First-principles data

rubidium sodium telluride (RbNaTe) (space group #129) by DFT (PBEsol) -> Voigt–Reuss–Hill shear modulus 9.01 GPa, polycrystalline Young's modulus (Hill) 23.00 GPa, elastic stiffness constant C11 31.75 GPa, elastic stiffness constant C12 6.33 GPa, elastic stiffness constant C13 13.12 GPa
Nb-Ru compound Nb₄Ru (space group #166) by r2SCAN meta-GGA -> DOS near EF (about ±0.4 eV) 0.651 states/eV per atom, maximum phonon frequency at Γ (simulation cell) 243.2 cm^-1
sodium molybdenum aluminum fluoride (NaMoAl₂F₆) (space group #225) by DFT (PBEsol) -> formation enthalpy -1.8 eV atom⁻¹
half-Heusler TiPtGe (space group F-43m) by PET-OMat-S (machine-learned potential) -> mean atomic volume 18 Å³ per atom
indium gallium aluminum phosphide (InGaAl₂P₄) (space group #111) by OFR2 -> calculated Eg^dir 1.723 eV
B₂Al₅As₄Sb₃ (space group #160) by r2SCAN meta-GGA -> formation enthalpy -0.1 eV atom⁻¹
Ag-Hf-Zn compound Ag₂HfZn₃ (space group #123) by DFT (PBEsol) -> DOS near EF (about ±0.2 eV) 0.405 states/eV per atom, Voigt–Reuss–Hill shear modulus 41.14 GPa, polycrystalline Young's modulus (Hill) 110.4 GPa, elastic stiffness constant C11 146.1 GPa, elastic stiffness constant C12 105.1 GPa, elastic stiffness constant C13 102.0 GPa
In-Sn-Bi compound In₂SnBi₂ (space group #12), -1% biaxial strain in the (100) plane by r2SCAN meta-GGA (remark: doubtful) -> DOS near EF (about ±0.2 eV) 0.430 states/eV per atom, energy relative to the unstrained structure 1.222 meV atom⁻¹
magnesium mercury zinc telluride (Mg₂HgZnTe₄) (space group #25) by mBEEF -> formation enthalpy -0.7 eV atom⁻¹
copper silicide (CuSi₂) (space group #123) by rVV10 -> DOS near EF (about ±0.2 eV) 0.324 states/eV per atom, avg. Fermi velocity vF 11.57 10⁵ m/s
TaPt2Ag (space group P4/mmm) by HSE06 hybrid DFT -> mean atomic volume 16 Å³ per atom
Ti3Mn (space group Immm), at 4.5 GPa by HSE06 hybrid DFT -> DOS near EF (about ±0.2 eV) 0.441 states/eV per atom, avg. Fermi velocity vF 4.362 10⁵ m/s
indium gallium arsenide (In₃Ga₅As₈) (space group #160) by r2SCAN meta-GGA -> formation enthalpy -0.4 eV atom⁻¹
In4O5Te (space group C2/m) by HSE06 hybrid DFT -> frequency of the lowest Γ-point optical mode (negative values denote imaginary frequencies) -87.19 cm^-1
Mg₂Cd₄TeSSe₄ (space group #12), -2.25% biaxial strain in the (001) plane by r2SCAN meta-GGA (remark: doubtful: the gap is so narrow that the bands may be crossed or inverted) -> calculated Eg^dir 0.229 eV
InAl₅N₄P₂ (space group #146) by HSE12 -> calculated Eg^dir 3.138 eV
Cs3AuI2 (space group I4/mmm), on the lattice of Rb3AuI2 by r2SCAN meta-GGA -> calculated Eg^dir 3.021 eV
strontium zinc oxide (Sr₃ZnO) (space group #221), on the lattice of Ca3ZnO by HSE06 hybrid DFT -> DOS near EF (about ±0.2 eV) 0.738 states/eV per atom
potassium sodium zinc fluoride (K₂NaZnF₆) (space group #87) by DFT-LDA (remark: doubtful: the average over energy may be far from the value at the Fermi level itself, and can even change the other way) -> DOS near EF (about ±0.2 eV) 0.858 states/eV per atom
LaNiAs (space group P63/mmc) by DFT-LDA -> DOS near EF (about ±0.2 eV) 0.416 states/eV per atom
tin silicide (SnSi₃) (space group #59), -2.25% biaxial strain in the (010) plane by evGW0@r2SCAN (remark: doubtful) -> calculated bandgap 0.6 eV
potassium sodium indium bromide (KNaIn₂Br₄) (space group #10) by BLYP (remark: doubtful: it includes the strain energy of another functional's geometry) -> formation enthalpy -1.3 eV atom⁻¹
Ga₅PAs₃Sb (space group #160), +0.75% uniaxial strain along [11-20] by AM05 -> mean atomic volume 24 Å³ per atom
InAuI2 (space group C2/m) by TPSS -> average electron effective mass 0.44 mₑ